DFT results

The B PKA in BN (boron nitride) [No. 216] (184-atom simulation box at 0 K, individual trajectory at recoil energy 117 eV, 4 bonded N neighbours, impulse along [0.27 -0.77 1] at 48° to the direction towards one of them, B atom 2.5 Å forward along the recoil axis and 0.6 Å off it) was studied in r²SCAN (remark: not checked against measurements), where its highest potential energy of any trajectory frame, referenced to the ideal crystal equals 83.57 eV.
Within HSE, the oxygen–aluminum complex (O_N–Al_Si) in Si2N2O (disilicon dinitride oxide) [No. 36] (charge -1, spin 1/2, about C1 symmetry, nucleus: N with 3 Si at 1.72 to 1.75 Å, 1.75 Å from the atom with the most spin) (remark: this charge is never the stable one) is found to have a smallest-magnitude principal value of the ¹⁴N hyperfine tensor of 24.2 MHz, an intermediate-magnitude principal value of the ¹⁴N hyperfine tensor of 24.4 MHz, a ¹⁴N HFC tensor principal value of greatest magnitude of 32.9 MHz and a core spin-polarisation contribution to the ¹⁴N Fermi contact term of -2.20 MHz.
Within ωB97M-V/SMD//B3LYP-D4, the third transition state in the aqueous cleavage of the Si-Si bond of SiH(OSiH3)(SiH3)-SiH3 (a cluster model of silicon's native oxide) by water (helped by NH3) (3 further explicit waters, etchant at 1 mol/L, associative path; at this point: H transfer) is found to have an IAO-derived charge of the silicon center of 1.17 e and a q_IAO(leaving Si) of -0.06 e.
An iridium substitutional on zirconium (Ir_Zr) in monoclinic zirconium dioxide (charge +3, spin 2, about C1 symmetry, nucleus: O with 1 Ir at 1.98 Å and 3 Zr at 2.21 to 2.46 Å, 1.98 Å from the atom with the most spin) was studied in HSE, where its ¹⁷O isotropic hyperfine coupling constant equals -3.67 MHz, its electron–nuclear dipolar coupling constant T for ¹⁷O (A∥ = A_iso + 2T) equals -2.91 MHz, its ¹⁷O NQCC equals -4.87 MHz, its quadrupolar asymmetry parameter ηQ equals 0.20, its integrated spin magnetization in the atom's Voronoi volume equals 0.137 electrons and its Ns↑ − Ns↓ in the atom's PAW sphere equals 0.003 electrons.
Within HSE06 on r2SCAN geometries, an O atom (bonded to 3 Ga at 1.84 to 2.05 Å) in amorphous In-Ga oxide (In:Ga = 1:5) (defect-free, quenched sample 3) (remark: such values missed their lab check; a learned potential made the glass) is found to have a ¹⁷O NMR quadrupolar coupling parameter C_Q of 4.86 MHz.
Within r²SCAN, the interstitial-interstitial H–N complex in Rh (rhodium metal) [No. 225] (periodic simulation cell of 108 sites) is found to have a H–N distance in the lowest-energy configuration found of 4.66 Å.
Within r2SCAN ΔSCF on r2SCAN+rVV10 geometries, a surface In atom (bonded to 5 O, and to Cl of the adsorbate; 1.3 Å below the adsorbate-free surface's top heavy atom) beside reacted TaCl5 (split into Cl4Ta (on In and O) and Cl (on In)) on (111)-oriented bixbyite In2O3 with a bare surface (coverage = 0.56/nm2) (remark: its lab check passed, but had no case like this; other products may be lower) is found to have an In 3d5/2 BE shift from the substrate signal of 0.53 eV, an In 3d5/2 initial-state shift vs. the substrate line of 0.51 eV and a final-state (screening) contribution to the In 3d5/2 binding energy shift from the substrate line of 0.02 eV.
A surface Ga atom (bonded to 4 O; 4.7 Å below the adsorbate-free surface's top heavy atom) beside the adsorbed product of the step O-H* + O-AlMeCl* → (O)2AlCl* + CH4 (earlier: AlMe2Cl monomer binds at O-H and loses Me as CH4) on amorphous InGaZnO4 surface with OH at an areal density of 6.9 nm⁻² (coverage = 0.86/nm2) was studied in r2SCAN+rVV10 (remark: one small patch, and a learned potential made the glass; the surface is metastable, as it has a lower form; the product may have lower forms), where its d_min(Ga–O) equals 1.84 Å and its largest bonded Ga–O distance equals 1.87 Å.
Within r²SCAN, the titanium–boron complex (Ti_Mg–B_Mg) in MgO (magnesia) [No. 225] (C1-symmetric defect with net charge +1) is found to have a mean separation of the defect's boron atom from 3 neighbouring oxygen atoms of 1.404 Å and a total spin magnetic moment of 2 Bohr magnetons.
Within r2SCAN+rVV10//rev-vdW-DF2, the reaction Ti(N(CH3)2)2Cl2(g) + 6 SiHCl3(g) → TiSi2(s) + 3 SiCl4(g) + 2 CH3NCH2(g) + SiCl2(g) + H2(g) + 6 HCl(g) (remark: this method missed its lab check, putting depositions too far uphill) is found to have a reaction energy (electronic) of 9.97 eV, a reaction Gibbs energy at 200 °C with all gaseous species at partial pressures of 1 bar of 5.87 eV, a reaction Gibbs energy at 300 °C with all gaseous species at partial pressures of 1 bar of 5.13 eV and a reaction Gibbs energy at 400 °C with all gaseous species at partial pressures of 1 bar of 4.38 eV.
An ordered monolayer of the alcohol C4H10O (R-OH → RO* + ½ H2, R = butyl) on clean Au(111) (surface density 3.92 molecules per nm², 2 in each cell) was studied in rev-vdW-DF2 (remark: not checked against measurements; without the herringbone reconstruction), where its grafting energy per molecule from the vapour onto the ungrafted surface (favourable when negative) equals 0.57 eV, its grafting energy per unit area from the vapour onto the ungrafted surface (negative = favourable) equals 2.2 eV/nm² and its substrate workfunction (WF) before SAM deposition equals 5.49 eV.
Within r²SCAN, Ti5Si3 (pentatitanium trisilicide) [No. 193] (Mn5Si3-type, uniaxial tension along [2-1-10], other stress components relaxed) (remark: run without spin, though a magnetic state lies lower at the highest stress) is found to have a true tensile stress at 1% strain of 2.44 GPa, a true tensile stress at 2.5% strain of 5.94 GPa, a true tensile stress at 5% strain of 11.3 GPa, a true tensile stress at 7.5% strain of 15.9 GPa, a true tensile stress at 10% strain of 20.0 GPa and a true tensile stress at 12.5% strain of 23.2 GPa.